r2SCAN-L gives the scandium nickel rhodium boride Sc2Ni3Rh3B4 (Cmmm) (remark: doubtful: the cell and its end members may not have kept one structure) a ΔH_mix relative to ScRh3B2 (P6/mmm) and ScNi3B2 (P6/mmm) of 15.10 meV atom⁻¹.